Calculated properties

AlB2N3 (space group Cmc21), -1.6% biaxial strain in the (010) plane by DFT-PBE -> electron effective mass 0.85 m_e
NiO (space group R-3m), +3% biaxial strain in the (11-20) plane by MS2 -> magnetic moment 0.00 μB/atom